Calculated properties

Crystal, Space group, Case, Theory, Remark, Result
low-density a-InGaZnO4 (ρ = 5.24 g/cm³), -, "O atom (bonded to 2 In and 2 Zn at 1.98 to 2.24 Å), pristine, quenched model 7", LAK on r2SCAN geometries, such values missed their lab check; a learned potential made the glass, ¹⁷O quadrupole coupling C_Q (eQV_zz/h) 1.70 MHz
zinc blende BN, -, "antimony replacing boron (SbB), zero net charge", DFT-r2SCAN, -, distance of the antimony atom from its nominal lattice position 0.29 Å
polar orthorhombic ZrO2 (space group Pca2₁), -, "(111) film, biaxial strain ε = +3%, uniform switching, spacer layer becoming polar and polar layer becoming spacer", DFT-PBEsol, the same calculation in r2SCAN+rVV10 missed its lab check; another path to the same state is lower; real films switch at far lower fields, "intrinsic E_c from the steepest slope of the path (forward) 13.0 MV/cm; intrinsic switching field from the maximum slope of the energy path, backward 13.0 MV/cm"
"nitrogen incorporated in place of oxygen in an amorphous oxide of In, Ga and Zn in the atomic ratio 2:3:1", -, "site: O, original coordination: 2 Ga (1.83, 1.87 Å) + 1 In (2.16 Å), Fermi level: CBM, reference states: ½N2 and ½O2", DFT-HSE06, "a learned potential made the glass; not checked against measurements, and a related check on crystals missed; one site in one model", formation energy at charge +1 5.95 eV; formation energy at charge -1 3.67 eV
(11-26)[1-100] symmetric tilt grain boundary of hcp Os, -, -, DFT-r2SCAN, -, closest Os-Os approach 2.49 Å
reaction Ti(CH3CH(CH3)O)3* → Ti(CH3CH(CH3)O)2* + CH3CH(CH3)O* on Si-terminated C54-TiSi2(111), -, -, RPBE//rev-vdW-DF2, no saddle was found on the path, energy barrier of the proposed pathway from the adsorbed reactant 1.28 eV
bimolecular gas-phase exchange SiCl4 + Al(CH3)3 → SiCl3CH3 + Al(CH3)2Cl, -, -, ωB97X-D3(BJ), -, molar activation entropy from infinitely separated reactants along the singlet reaction path at 1 bar and 298 K -179.8 J/(mol K); vibrational zero-point component of Δ‡H on the singlet PES referenced to the separated reactants 8.4 kJ/mol
the reaction RhO(hfac)* → Rh(hfac)* + O* on Rh(211), -, hfac: hexafluoroacetylacetonate, harmonic transition-state theory on optB88-vdW//rev-vdW-DF2, "the same calculation in rev-vdW-DF2 missed its lab check on barriers; the barrier may be far too high, as the path may not begin at the reactant's lowest pose; no saddle was found on the path", "decadic logarithm of the forward rate coefficient in s⁻¹ at 200 °C 6.9; decadic logarithm of the forward rate coefficient in s⁻¹ at 300 °C 8.2; decadic logarithm of the forward rate coefficient in s⁻¹ at 400 °C 9.1; 300 °C reverse rate constant per site at unit coverages, log10(k/s⁻¹) 7.7"
non-crystalline Al2O3 with 7.2 surface OH groups per square nanometer, -, "trimethylaluminium adsorbed on a full inhibitor layer of bis(dimethylamino)dimethylsilane (bound by SiMe2(NMe2)2 + H* → SiC4H12N* + C2H7N; 1.8 per nm²), less one molecule per cell,, 1.11 nm² of surface per supercell", transition-state theory on optB88-vdW//r2SCAN+rVV10, not checked against measurements; one patch of a glass that a learned potential made; the slab has a lower form; with estimated vibrations, Arrhenius desorption activation energy of the intact molecule at 250 °C 1.71 eV; common logarithm of k_des in s⁻¹ for the molecularly adsorbed species leaving intact at 150 °C -0.8; common logarithm of k_des in s⁻¹ for the molecularly adsorbed species leaving intact at 250 °C 3.1; common logarithm of k_des in s⁻¹ for the molecularly adsorbed species leaving intact at 350 °C 5.7
w-Al0.67Sc0.33N with 6.25% Ge and 2.08% compensating vacancies on the cation sublattice, -, "fully relaxed, one Al28Sc16Ge3N48 SQS, uniform switching through the layered hexagonal (P6_3/mmc) structure", HSE06 on r2SCAN+rVV10 geometries, not checked against measurements, switching barrier E_b 102.3 meV per formula unit
the Σ17 (530)[001] symmetric tilt grain boundary in bcc Nb, -, -, DFT-PBEsol, the same calculation in r2SCAN missed its lab check; may depend on the cell's size, grain boundary energy 1.170 J m⁻²
"elementary step *SiIN(C(CH3)(NCH(CH3)2))(CH(CH3)2) → *iPr-amd + *SiI on δ-Ni2Si(100) (Ni-terminated, axes b < a < c)", -, "iPr-amd: N,N'-diisopropylacetamidinate", harmonic transition-state theory on r2SCAN+rVV10//rev-vdW-DF2, "the same calculation in rev-vdW-DF2 missed its lab check on barriers; the surface itself rearranges; the barrier may be too low, as DFT didn't follow the whole path", decadic logarithm of the forward rate coefficient in s⁻¹ at 200 °C 3.2; decadic logarithm of the forward rate coefficient in s⁻¹ at 300 °C 4.7; decadic logarithm of the forward rate coefficient in s⁻¹ at 400 °C 5.8
NbOCl3 → NbOCl2 + Cl (gas phase), -, -, ωB97M-V//ωB97X-D3(BJ), not checked against measurements, bond dissociation energy (BDE) at 0 K 4.40 eV
surface reaction CCHO* + O* ⟶ CCO* + OH* on the Mo(321) slab, -, -, harmonic transition-state theory on RPBE//rev-vdW-DF2, -, "log10 of the site-normalized forward rate constant in s⁻¹ at unit coverages, 200 °C -4.4; log10 of the site-normalized forward rate constant in s⁻¹ at unit coverages, 300 °C -1.3; log10 of the site-normalized forward rate constant in s⁻¹ at unit coverages, 400 °C 0.8; 300 °C reverse rate constant per site at unit coverages, log10(k/s⁻¹) 2.7"
amorphous In-Ga-Zn oxide (In:Ga:Zn = 4:2:3), -, "O atom (bonded to 2 In and 1 Ga; 2.74 Å from the defect) at an O vacancy (charge 0; the missing O was bonded to 1 In and 2 Ga; nearest metals Ga at 1.5 Å, In at 1.7 Å, Ga at 2.9 Å, In at 3.0 Å and Zn at 3.2 Å)", LAK on r2SCAN geometries, such values missed their lab check; a learned potential made the glass, ¹⁷O quadrupole coupling C_Q (eQV_zz/h) 4.36 MHz
gaseous iBu, -, name: isobutyl radical, ωB97X-D3(BJ), -, r_min(C–C bond) 1.496 Å; C-C bond length (max.) 1.534 Å; shortest C–H bond length 1.095 Å; maximum C–H bond length 1.113 Å
Ti_ad on free-standing ML GaSe, -, -, r2SCAN+rVV10 with spin–orbit coupling, the same atoms are lower as another defect; such values missed their lab check, charge-state transition level (+/0) referenced to the VBM 0.67 eV; donor ionization energy (+/0) 1.90 eV; vacuum-referenced (+1/0) charge transition level -5.39 eV; acceptor ionization energy (0/-) 2.03 eV; charge-state transition level (0/-) under the CBM 0.54 eV; vacuum-referenced (0/-1) charge transition level -4.03 eV
elementary step SiH2F2* → SiH2F* + F* on Si-terminated MoSi2(10-11) (hexagonal phase), -, -, harmonic transition-state theory on r2SCAN+rVV10//rev-vdW-DF2, the same calculation in rev-vdW-DF2 missed its lab check on barriers; the surface itself rearranges; a pose with a barely broken bond is lower, "300 °C reverse rate constant per site at unit coverages, log10(k/s⁻¹) 2.0"
CH3C(CH)OH(ads) → CH3C(CH)O(ads) + H(ads) on the Ir(111) surface, -, -, harmonic transition-state theory on r2SCAN+rVV10//rev-vdW-DF2, the same calculation in rev-vdW-DF2 missed its lab check on barriers, "decadic logarithm of the forward rate coefficient in s⁻¹ at 200 °C 9.2; decadic logarithm of the forward rate coefficient in s⁻¹ at 300 °C 10.0; decadic logarithm of the forward rate coefficient in s⁻¹ at 400 °C 10.7; 300 °C reverse rate constant per site at unit coverages, log10(k/s⁻¹) 3.9"
wurtzite GaN, P63mc, F on N's site, DFT-HSE06, a further charge may be stable, highest stable charge q 2 e; lowest charge state that is stable 0.00 e
non-crystalline SiO2 with 4.1 surface OH groups per square nanometer, -, "reaction O-H* + HfCp2Cl2 → O-Hf(C5H5)2Cl* + HCl (HfCp2Cl2 = dichlorobis(cyclopentadienyl)hafnium) at a full inhibitor layer of bis(dimethylamino)dimethylsilane (bound by SiMe2(NMe2)2 + H* → SiC4H12N* + C2H7N; 2.1 per nm²), less one molecule per cell,, 1.45 nm² of surface per supercell", rev-vdW-DF2//r2SCAN+rVV10, not checked against measurements; one patch of a glass that a learned potential made; the reference layer relaxed to a lower form; the slab has a lower form, "ΔE‡ relative to the separated reactants 0.46 eV; activation energy E_a referenced to the adsorbed state 1.26 eV; ΔE_TS = E_TS(with inhibitor) − E_TS(without inhibitor), best site on each surface 0.75 eV; reaction energy before product desorption, relative to the separated reactants 0.01 eV; reaction energy between isolated reactants and isolated products 0.15 eV"
zinc-blende InP, F-43m, "N on P's site next to interstitial H, in its lowest form at each charge", DD-r2SCAN, -, "minimum principal component of the elastic dipole tensor, charge state +1, Fermi level at the valence band maximum (positive for expansion) -4.8 eV; middle of the three eigenvalues of the elastic dipole P, charge state q = +1, Fermi level pinned at the VBM, P > 0 for expansion -4.8 eV; largest principal elastic dipole component, q = +1, Fermi level referenced to and set at the VBM (positive sign for lattice dilation) 3.3 eV"
germanium (space group Fd-3m) substitutionally doped with bismuth to 3.4×10²⁰ atoms/cm³ (0.781 atomic percent), -, "regularly spaced neutral dopants, constrained to the pristine r2SCAN cell, no SO coupling, CBM assigned to the L point", LAK on r2SCAN geometries, the same calculation in HSE06 missed its lab check; the sampled k-points may miss some valleys, Fermi level position with respect to the valence band edge (E_F − E_v) 0.976 eV; blue shift of the absorption edge 0.212 eV
Ga(H2PO2)(H2O)5²⁺ (aq), -, "octahedral, singlet, ligand bound by 1 O; ligand, in any protonation state: hypophosphite", B3LYP-D4/C-PCM with no outer waters, -, d(Ga–O_ligand) 1.906 Å; shortest gallium–water bond length 1.994 Å; length of the longest gallium–water bond 2.029 Å